Simulation summary

formula, symmetry, functional, Debye temperature from elastic wave velocities [K]
Pd4Cu5 intermetallic, Immm, r²SCAN, 322.9